First-principles data

compound; space group; theory; remark; mixing enthalpy with respect to Pm3̄m ScRh and Pm3̄m ScAg [meV per atom]
tetragonal Sc₂AgRh; P4/mmm; WC; doubtful: it includes the strain energy of another functional's geometry; 52.80